Computed values

With r2SCAN+rVV10, we obtain for the etch step (*O)3SiF + CF3(g) → (*O)2SiF• + *OCF3 (CF3• breaking the Si-O back bond, from the O side) on α-cristobalite SiO2(101) with 4.9 F per nm² (1.63 nm² cell) (remark: this method missed its lab check on barriers; semilocal DFT tends to lower or remove radicals' barriers) an intrinsic activation energy (relative to the adsorbed reactant) of 3.18 eV, an energy of the transition state relative to the isolated reactants of 2.95 eV and an overall barrier (largest rise from any state to a later one) of 3.18 eV.

Calculations on the reaction GaCH3(g) + H* → GaH(CH3)* (insertion in a surface bond) at a surface P atom on H-covered GaP(001)-2×2 (one H per dimer, 1.18 nm² cell) with r2SCAN+rVV10 yield a zero-point correction to E_a from the adsorbed state of -0.09 eV, a zero-point correction to E_TS, with the separated reactants as the zero of energy of -0.03 eV, a ΔZPE_ads before reaction of 0.06 eV and a ZPE(product) − ZPE(separated reactants) of 0.05 eV.

With ωB97X-D3(BJ), we obtain for an intermediate of the gas-phase oxidative addition Rh(MeCp) + H2 → RhH2(MeCp) (triplet, both the breaking and the forming bonds present) an internuclear distance R(H-H) of the bond that undergoes scission of 0.87 angstrom, a Mayer bond index of the scissile H–H bond of 0.63, a Rh-H bond distance (bond that forms during the reaction) of 1.72 angstrom and a MBO of the Rh–H bond that forms in the reaction of 0.38.

With RPBE//rev-vdW-DF2, we obtain for the reaction C2H5* → CH3* + CH2* on Al-terminated RuAl(100) a barrier height from the adsorbed reactant to the transition state of 2.38 eV.

Calculations on the gas-phase reaction ZnH(OSiMe3) → Zn + SiMe3(OH) with PBE0-D3(BJ) (remark: not checked against measurements) yield an enthalpy of activation, ΔH‡, at T = 298 K for one step of 273.9 kJ mol⁻¹ and an entropy of activation at 298 K and 1 bar (one step) of 9 J/(mol K).

With r2SCAN+rVV10//rev-vdW-DF2, we obtain for CH₃OH* + O* -> CH₃O* + OH* on Mo (110) (remark: not checked against measurements) a reaction energy at infinite separation of the adsorbed species of -0.53 eV.

With hybrid DFT (HSE06), we obtain for an aluminum atom occupying a zinc lattice site paired with a fluorine interstitial in InGaZnO₄ [P2/m, #10] (ordered-cation model, ground-state structure for each q) (remark: not checked against measurements) a lowest principal value of the force dipole tensor at defect charge q = 0 (positive when it dilates the crystal) of -0.2 eV, a middle principal value of the elastic dipole tensor P_ij at q = 0 (positive = expands the crystal) of 10.0 eV and a largest eigenvalue of the defect force-dipole tensor at charge 0 (positive when the defect expands the lattice) of 11.2 eV.

With ωB97X-D3(BJ), we obtain for SiH₄ oxidative addition at Ir(Me-amd)(CO) forming IrH(Me-amd)(SiH₃)(CO) in the gas phase (Me-amd: N,N'-dimethylacetamidinate) a q(Ir) (Hirshfeld, product) of 0.10 e.

With HSE06 on r2SCAN geometries, we obtain for an O atom (neighbours Ga at 1.76 Å (which has 4 O), Ga at 1.84 Å (4 O), Ga at 2.31 Å (5 O); 2.77 Å from the defect) at an O vacancy (charge +2; the missing O was bonded to 3 Ga; nearest metals Ga at 2.1 Å, Ga at 2.4 Å, Ga at 3.0 Å, Ga at 3.2 Å and Ga at 3.5 Å) in amorphous-phase Ga₂O₃ (remark: such values missed their lab check; a learned potential made the glass; the structure isn't a minimum in HSE06; includes a lasting rearrangement of the glass) a ¹⁷O quadrupole coupling constant (C_Q) of -4.91 MHz and a quadrupolar asymmetry parameter η_Q of 0.88.

Calculations on layered hexagonal AlN doped with 12.5 cat% B, held flat (fully relaxed, single Al₄₂B₆N₄₈ SQS) with DFT-PBEsol (remark: the same calculation in HSE06 missed its lab check) yield a computed band gap (counting any defect levels) of 3.01 eV.

Calculations on an In atom (bonded to 6 O at 2.11 to 2.31 Å) (the 2nd highest in coupling of 3 such) in amorphous-phase In₂O₃ (defect-free, melt-quenched sample 3) with DFT (r2SCAN) (remark: such values missed their lab check, which had only other elements; a learned potential made the glass; the sign means little, as η is near 1) yield a nuclear quadrupole interaction constant C_Q(¹¹⁵In) of 196 MHz and a quadrupolar asymmetry parameter η_Q of 0.99.

Calculations on a rutile cell of 16 TiO₂ formula units in which tin replaces 1 of the titanium atoms (stress-free, space group Cm, the ideal rutile cell's axes a ≤ b, single domain at 0 K and fixed strain) with DFT-PBEsol (remark: the same calculation in r2SCAN+rVV10 missed its lab check; functionals disagree on whether it's polar; the cell is polar, so this may be a frozen ferroelectric's response; undoped rutile TiO2 comes out much too soft) yield a c-axis relative permittivity between −1 and +1 MV/cm of 358, a P_c(E_c = 1 MV/cm) − P_c(0) for a field along c of 31.65 μC cm⁻² and a charged energy density for a c-axis field of 1 MV/cm of 8.76 J/cm³.

With ωB97M-V//r2SCAN+rVV10 with a CCSD(T) cluster correction, we obtain for the etch step (*Si)SiH2F + HCl(g) → *SiH + SiH2ClF(g) (HCl breaking the last Si-Si back bond) on H-terminated Si(111) with one H per top-layer Si atom (surface area of 1.15 nm² per cell) (remark: not checked against measurements) an E_ads of the reactant prior to reaction (more negative = stronger binding) of -0.22 eV, a reaction energy from the separated reactants to the separated products of -0.79 eV, a final-state energy before desorption, relative to the separated reactants of -1.00 eV and an E_des of the gaseous product of 0.21 eV.

With ωB97M-V//r2SCAN+rVV10, we obtain for B₂H₆ on a fluorinated monoclinic HfO₂(001) slab with 7.6 F in bridging sites per nm² (molecular adsorption, coverage 0.95 nm⁻²) (remark: not checked against measurements; one of several forms of this termination; the surface is metastable, as it has a lower form; at best metastable, as a reacted form is lower in r2SCAN+rVV10) an E_ad (negative values indicate attraction to the surface) of -0.55 eV.

With RPBE//r2SCAN+rVV10, we obtain for the reaction Et2S2 → C2H5S* + C2H5S* (Et2S2 = diethyl disulfide) on bare Ru(0001) (1.01 nm² cell) (remark: not checked against measurements) a ΔE_rxn (separated reactants → adsorbed products, surface annealed) of -3.13 eV.

With DFT (r2SCAN), we obtain for zirconium interstitial migration in zinc-blende SiGe (an ordered alloy, path: the lowest for long-range travel, charge 0) (remark: a doubtful electronic state; not checked against measurements) a lowest principal value of the migration dipole tensor, P_saddle − ⟨P_ground⟩ with the ground state averaged over its orientations (positive when it dilates the lattice) of -2.7 eV, a second-largest eigenvalue of the migration dipole tensor P_sad − ⟨P_gs⟩, ground state averaged over its orientations, positive sign for dilation of 4.9 eV and a largest principal value of the saddle-point elastic dipole tensor relative to the orientationally averaged ground-state dipole tensor (positive for lattice expansion) of 16.2 eV.